Ti3HfO8 (Cm), (001) plane strained biaxially by -3.6%
functional: GGA-PBEsol
remark: doubtful
me*: 2.25 m_0

Ga6Se5S, nanosheet
functional: r²SCAN
me*: 0.20 m_0

SnHfPb2O6 (R3m)
functional: GGA-PBEsol
me*: 0.35 m_0

ZnCd3Se2Te2 (Cm)
functional: r²SCAN
me*: 0.09 m_0

HfGeSi2O8 (P3m1)
functional: GGA-PBE
me*: 0.64 m_0

Na2H3CO4F (P21/m)
functional: r²SCAN
me*: 0.58 m_0

K5ClBr4 (I4/mmm)
functional: GGA-PBE
me*: 0.40 m_0

W4S3Se4Te (Cm), -0.8% [010] uniaxial strain
functional: rev-vdW-DF2
remark: doubtful
me*: 0.53 m_0

Mo2S3Se (C2/m), (100) plane strained biaxially by -0.8%
functional: LDA
remark: doubtful
me*: 0.53 m_0

Ag6HgCl8 (Fm-3m)
functional: GGA-PBEsol
me*: 0.29 m_0

CuAuTl2O2 (C2/m)
functional: PBE+U+D4
remark: doubtful: it relaxed to a cell whose proportions differ from the given one's by over 8%
me*: 0.32 m_0

NbTaSc2O8 (C2)
functional: GGA-PBE
me*: 2.38 m_0

Al2SeS (P-6m2)
functional: PBE+D3(BJ)
me*: 0.50 m_0

Ge3Sn3N8 (C2)
functional: GGA-PBE
me*: 0.13 m_0

CuLiO (I4/mmm)
functional: GGA-PBE
remark: doubtful
me*: 0.66 m_0

Hf2PbBaO6 (P4/mmm), (001) plane strained biaxially by -3%
functional: LDA
me*: 0.73 m_0

Zn3MgO4 (Cc), ε_biax = -3% in the (001) plane, all other strains zero
functional: GLLB-SC
me*: 0.30 m_0

Ti2ZrBa3O9 (Pmm2), P = 6 GPa
functional: r²SCAN+rVV10
remark: doubtful: the result may have an error that comes from the set-up or the analysis
me*: 1.00 m_0

ZnMgO2 (R3m), (10-10) plane strained biaxially by -2.25%
functional: AM05
me*: 0.25 m_0

ZrZnSb2 (R3m), in the ZnTiSb2 lattice
functional: GGA-PBE
remark: doubtful: the gap is so narrow that the bands may be inverted
me*: 0.83 m_0

Ca4SeTe3 (P-4m2)
functional: MS2
remark: doubtful
me*: 0.32 m_0

ZnK6S4 (P63mc), +1.5% [11-20] uniaxial strain
functional: GGA-PBE
me*: 0.35 m_0

Ba2ZrTiO6 (P4/mmm), -1% uniaxial strain along [001]
functional: GLLB-SC
me*: 0.82 m_0

zhangpeishanite (BaFCl)
functional: AM05
me*: 0.55 m_0

HgZnK4Cl8 (Pm)
functional: r²SCAN
me*: 0.89 m_0

clinopyroxene magnesium metagermanate (C2/c)
functional: rev-vdW-DF2
me*: 0.35 m_0

zinc germanium nitride (R-3m), (10-10) plane strained biaxially by +1%
functional: GGA-PBEsol
me*: 0.42 m_0

AlGaIn2S6 (P-6m2)
functional: GGA-PBEsol
me*: 0.09 m_0

MnGe3SSe3 (R3m)
functional: GGA-PBEsol
remark: doubtful: the gap is so narrow that the bands may be inverted
me*: 0.14 m_0

Pb5SSe4 (R3m)
functional: GGA-PBEsol
me*: 0.37 m_0

orthorhombic MgSiN2 (Pna21), +2.25% shear strain between [010] and [001]
functional: LDA
me*: 0.38 m_0

TlSbHf2O6 (Amm2)
functional: GGA-PBEsol
me*: 0.36 m_0